Sr2MnS2F2 (P-4m2), Cr substituting for Mn, 1 in 4; HSE06 (remark: doubtful); calculated widest gap near the Fermi level 2.028 eV
CdHg2Se2Te (Cmc21), (100) surface, 13.2 Å film; HISS (remark: doubtful: it includes the strain energy of another functional's geometry); surface energy 0.15 J/m²
tetragonal ordered Sr₀.₅Ca₀.₅O (P4/mmm), (110) surface, 17.4 Å slab; HSE06; mean distance to the nearest neighbour 2.444 Å; distance between the film's outermost nuclei 15.12 Å; shortest distance between two atoms 2.313 Å
RaB2PbO6 (R-3), neutral F interstitial, 30-atom cell, from the pure elements; r²SCAN+rVV10 (remark: doubtful: it includes the strain energy of another functional's geometry); formation energy -0.77 eV